Computed values

compound  symmetry  method  cell volume per atom [Å³/atom]
La5InS8  I-4  DFT-r2SCAN  24.5
orthorhombic Ce3Ir2Cu2Si4  Immm  DFT-r2SCAN  18.6
tetragonal Hf2MnCu  P4/mmm  DFT-r2SCAN  17.3
Cs3HIF  P21/m  r²SCAN+rVV10  37.6